First-principles data

Calculations on slip by 1/3[-1-123] on (11-22) in Ru (#194) with DFT-r2SCAN (remark: not checked against measurements) yield a unstable stacking fault energy (also relaxed sideways) of 2232 mJ/m² and a fraction of the slip at the energy's maximum (also relaxed sideways) of 0.71.
Calculations on slip by 1/3[-12-10] on (10-11) in Zn (P63/mmc) with DFT-r2SCAN (remark: not checked against measurements) yield a unstable stacking fault energy (also relaxed sideways) of 527 mJ/m² and a fraction of the slip at the energy's maximum (also relaxed sideways) of 0.5.
With DFT-r2SCAN, we obtain for slip by 1/6[11-2] on (111) in SiC (#216) (in the glide set, with 2×10²⁰ free holes per cm³) (remark: not checked against measurements) a unstable stacking fault energy (relaxed only along the normal) of 2928 mJ/m², a fraction of the slip at the energy's maximum (relaxed only along the normal) of 0.5, a greatest restoring stress (relaxed only along the normal) of 51.84 GPa and a fault energy after the whole slip (relaxed only along the normal) of 13.4 mJ/m².
With LDA on r²SCAN geometries, we obtain for slip by [010] on (101) in PdSi (#62) (between atomic planes 1.55 Å apart, axes b < a < c) (remark: not checked against measurements) a unstable stacking fault energy (also relaxed sideways) of 1078 mJ/m².
Calculations on slip by 1/2[1-10] on (111) in InSb (#216) (in the glide set) with HSE06 on r²SCAN geometries (remark: not checked against measurements; the cell has little or no gap) yield a unstable stacking fault energy (also relaxed sideways) of 928 mJ/m².
With HSE06 on r²SCAN geometries, we obtain for slip by 1/2[1-10] on (111) in AlSb (#216) (in the shuffle set, under 2% compressive biaxial strain in the plane) (remark: not checked against measurements) a unstable stacking fault energy (relaxed only along the normal) of 963 mJ/m².
With PBEsol on r²SCAN geometries, we obtain for slip by 1/3[-12-10] on (10-10) in GaN (#186) (between atomic planes 1.82 Å apart, under 2% tensile biaxial strain in the plane) (remark: not checked against measurements) a unstable stacking fault energy (also relaxed sideways) of 2461 mJ/m².
With PBEsol on r²SCAN geometries, we obtain for slip by 1/2[1-10] on (110) in MgO (#225) (under 2% compressive biaxial strain in the plane) (remark: not checked against measurements) a unstable stacking fault energy (relaxed only along the normal) of 1198 mJ/m².
Calculations on slip by 1/2[1-10] on (111) in TiAl (#123) with PBEsol on r²SCAN geometries (remark: not checked against measurements) yield a unstable stacking fault energy (also relaxed sideways) of 519 mJ/m².
With RPBE on r²SCAN geometries, we obtain for slip by 1/3[-12-10] on (10-10) in Hf (#194) (under 2% compressive biaxial strain in the plane) (remark: not checked against measurements) a unstable stacking fault energy (relaxed only along the normal) of 258 mJ/m².
With DFT-r2SCAN, we obtain for slip by 1/2[110] on (001) in ZrC (Fm-3m) (remark: not checked against measurements) a unstable stacking fault energy (relaxed only along the normal) of 2916 mJ/m², a fraction of the slip at the energy's maximum (relaxed only along the normal) of 0.5 and a greatest restoring stress (relaxed only along the normal) of 27.40 GPa.
Calculations on slip by 1/3[1-100] on (0001) in ZnO (P63mc) (in the glide set, with 10×10²⁰ free holes per cm³) with HSE06 on r²SCAN geometries (remark: not checked against measurements) yield a unstable stacking fault energy (relaxed only along the normal) of 982 mJ/m² and a fault energy after the whole slip (relaxed only along the normal) of 80.3 mJ/m².